Relaxed structures from a DFT study of N on O's site next to Zr on Hf's site in HfO2 (Pca21); on the O site with 3 Hf at a mean 2.10 Å

They can include metastable forms, forms that only their symmetry keeps from distorting, and reference structures, such as a clean host or a free molecule. Many lattices were held, and may come from another functional. Learned potentials proposed many of the starting structures, and made any amorphous part.

A supercell with the defect (47 Hf, 1 N, 95 O and 1 Zr atoms, net moment 1 μB), relaxed in HSE06:
144
Lattice="-5.2461 -10.0602 5.0588 -5.2461 5.0301 -10.1176 5.2461 -5.0301 -10.1176" pbc="T T T"
Hf -0.174 -1.164 -17.748
O -1.399 0.231 -16.456
O -1.388 -4.831 -16.439
N -0.698 -2.19 -15.899
Hf -2.444 -6.202 -15.169
Hf 0.208 -3.93 -15.156
Zr -2.477 -1.143 -15.173
O -3.833 -5.214 -13.915
O -1.209 -4.854 -13.901
O -3.86 -0.162 -13.893
O -1.21 0.195 -13.913
O -4.541 -7.889 -13.363
O -1.916 -7.206 -13.364
O -4.536 -2.854 -13.372
O 0.707 -2.872 -13.355
O -1.939 -2.144 -13.298
Hf -2.794 -8.888 -12.643
Hf -5.417 -6.2 -12.643
Hf -0.171 -6.215 -12.628
Hf -2.792 -3.851 -12.634
Hf 2.455 -3.853 -12.639
Hf -0.178 -1.182 -12.645
Hf -2.793 1.182 -12.637
O -4.043 -10.274 -11.384
O -1.411 -9.874 -11.385
O -4.028 -5.218 -11.384
O 1.217 -5.217 -11.379
O -1.405 -4.844 -11.378
O 3.842 -4.839 -11.391
O -4.025 -0.187 -11.379
O -1.4 0.195 -11.383
O -3.327 -7.899 -10.837
O -5.942 -7.187 -10.83
O -0.707 -7.203 -10.83
O -3.325 -2.866 -10.822
O 1.926 -2.863 -10.828
O -5.946 -2.166 -10.832
O -0.696 -2.164 -10.821
O -3.324 2.176 -10.843
Hf -2.45 -11.242 -10.114
Hf -5.076 -8.888 -10.121
Hf 0.176 -8.891 -10.113
Hf -2.452 -6.205 -10.111
Hf 2.794 -6.196 -10.122
Hf -5.071 -3.857 -10.113
Hf 0.175 -3.854 -10.11
Hf -2.445 -1.171 -10.117
Hf -5.065 1.178 -10.116
O -3.839 -10.252 -8.86
O -1.213 -9.875 -8.858
O -3.836 -5.22 -8.855
O 1.407 -5.222 -8.851
O -6.458 -4.839 -8.855
O -1.215 -4.842 -8.853
O 4.02 -4.827 -8.875
O -3.837 -0.188 -8.855
O -6.457 0.191 -8.855
O -1.213 0.192 -8.858
O -1.914 -12.228 -8.301
O -4.536 -7.89 -8.308
O 0.711 -7.894 -8.302
O -7.159 -7.196 -8.307
O -1.914 -7.201 -8.305
O 3.335 -7.2 -8.311
O -4.54 -2.865 -8.299
O 0.705 -2.857 -8.307
O -7.16 -2.165 -8.306
O -1.917 -2.165 -8.302
O -4.517 2.181 -8.336
Hf -0.169 -11.231 -7.586
Hf -2.798 -8.892 -7.589
Hf 2.457 -8.892 -7.595
Hf -5.415 -6.204 -7.587
Hf -0.173 -6.204 -7.587
Hf -8.039 -3.855 -7.587
Hf -2.793 -3.857 -7.583
Hf 2.448 -3.845 -7.589
Hf -5.413 -1.177 -7.591
Hf -0.171 -1.167 -7.59
Hf -2.792 1.175 -7.587
O -4.025 -10.25 -6.329
O 1.227 -10.243 -6.329
O -1.4 -9.867 -6.329
O -9.272 -5.212 -6.329
O -4.028 -5.22 -6.327
O 1.205 -5.2 -6.329
O -6.649 -4.837 -6.326
O -1.407 -4.844 -6.325
O -4.003 -0.219 -6.332
O -1.394 0.192 -6.33
O -0.7 -12.222 -5.776
O -3.32 -7.893 -5.779
O 1.953 -7.893 -5.784
O -5.947 -7.197 -5.777
O -0.687 -7.197 -5.772
O -8.568 -2.854 -5.779
O -3.318 -2.872 -5.766
O 1.92 -2.856 -5.774
O -5.943 -2.163 -5.773
O -0.7 -2.166 -5.781
O -3.311 2.146 -5.761
Hf 0.179 -13.908 -5.061
Hf -2.446 -11.229 -5.059
Hf -5.068 -8.887 -5.061
Hf 0.181 -8.888 -5.054
Hf -7.688 -6.2 -5.056
Hf -2.446 -6.204 -5.055
Hf -5.068 -3.857 -5.056
Hf -2.431 -1.18 -5.058
Hf 0.17 -3.847 -5.05
O -3.835 -10.246 -3.801
O -1.208 -9.867 -3.802
O -9.074 -5.202 -3.808
O -3.835 -5.221 -3.798
O -6.454 -4.844 -3.796
O -1.217 -4.841 -3.797
O -3.817 -0.213 -3.779
O -1.207 0.188 -3.8
O -1.918 -12.217 -3.244
O -4.537 -7.89 -3.249
O -7.159 -7.197 -3.246
O -1.913 -7.197 -3.246
O -4.541 -2.866 -3.242
O 0.71 -2.846 -3.247
O -1.908 -2.175 -3.248
Hf -2.794 -8.885 -2.528
Hf -5.416 -6.204 -2.526
Hf -0.172 -6.199 -2.523
Hf -2.795 -3.857 -2.528
Hf -0.169 -1.168 -2.525
O -4.025 -10.246 -1.271
O -1.403 -9.865 -1.27
O -4.029 -5.217 -1.267
O -1.405 -4.84 -1.268
O -3.323 -7.889 -0.72
O -5.945 -7.198 -0.716
O -3.328 -2.859 -0.719
O -0.703 -2.163 -0.715
Hf -2.444 -11.23 0.002
Hf -5.068 -8.886 0.001
Hf -2.445 -6.203 0
O -3.832 -10.243 1.259
O -3.835 -5.22 1.258
O -4.537 -7.888 1.812
